According to PW6B95-D3(BJ)//ωB97X-D3(BJ), an intermediate of the gas-phase silylation RhCl(PF3)2 + SiH2Cl2 → Rh(SiHCl2)(PF3)2 + HCl (singlet, whose only reacting bonds are the old Rh-Cl and the new Rh-Si) (remark: not checked against measurements) has an enthalpy at 298 K relative to the separated reactants of -92.8 kJ/mol. At the ωB97M-V//ωB97X-D3(BJ) level, an intermediate of the gas-phase ligand exchange Al(CH3CH(CH3)O)(CH3)2 + AlCl3 → Al(CH3CH(CH3)O)(CH3)Cl + Al(CH3)Cl2 (singlet, both breaking and forming bonds present) (remark: not checked against measurements) shows an enthalpy at 298 K relative to the separated reactants of -115.6 kJ/mol. According to ωB97M-V//ωB97X-D3(BJ), the reactant complex of the gas-phase oxidative addition RhCp(CO) + SiH2Cl2 → Rh(SiH2Cl)CpCl(CO) (singlet) (remark: not checked against measurements) has an enthalpy at 298 K relative to the separated reactants of -72.6 kJ/mol. According to ωB97M-V//ωB97X-D3(BJ), the reactant complex of the gas-phase protolysis Rh(Me-amd)(CO)2 + HCl → RhCl(CO)2 + HMe-amd (singlet; HMe-amd: N,N'-dimethylacetamidine, Me-amd: N,N'-dimethylacetamidinate) (remark: not checked against measurements) has an enthalpy at 298 K relative to the separated reactants of -30.9 kJ/mol. According to PW6B95-D3(BJ)//ωB97X-D3(BJ), the product complex for the gas-phase silylation reaction Al(CH$_3$)$_2$Cl + SiHCl$_3$ → Al(SiCl$_3$)(CH$_3$)$_2$ + HCl (S = 0) (remark: not checked against measurements) has an enthalpy at 298 K relative to the separated reactants of 108.7 kJ/mol. At the ωB97M-V//ωB97X-D3(BJ) level, the reactant complex of the gas-phase protolysis IrCl3 + CH3OH → Ir(CH3O)Cl2 + HCl (triplet) (remark: not checked against measurements; strong spin-orbit coupling is left out) shows an enthalpy at 298 K relative to the separated reactants of -132.1 kJ/mol. At the r2SCAN-D4//ωB97X-D3(BJ) level, the product complex of the gas-phase protolysis NiCp2 + HI → NiCpI + CpH (triplet) (remark: not checked against measurements) shows an enthalpy at 298 K relative to the separated reactants of -41.2 kJ/mol. At the r2SCAN-D4//ωB97X-D3(BJ) level, the reactant complex of the gas-phase oxidative addition NbCp(CO)3 + Si2H6 → Nb(SiH3)2Cp(CO)3 (S = 0) (remark: not checked against measurements) shows an enthalpy at 298 K relative to the separated reactants of -94.1 kJ/mol.